- Fe2NiPd [P4/mmm]: SevenNet-0 (machine-learned potential) lowest zone-centre optic mode frequency (negative when imaginary) 106.5 cm-1
- monoclinic PbSn4Se5 [C2/m, monoclinic], ε_biax = +1.2% in the (001) plane: r2SCAN volume 28.1 A^3/atom
- hexagonal FeCo4Pd [P6/mmm, hexagonal]: mBEEF net spin moment 1.76 μB/atom
- cubic NpPt2 [Fd-3m, cubic]: PBEsol mass density 19.22 g cm⁻³, ⟨dNN⟩ 2.830 Å, unit-cell parameter a 7.568 Å, average distance from the Pt site to its 6 nearest neighbors 2.676 Å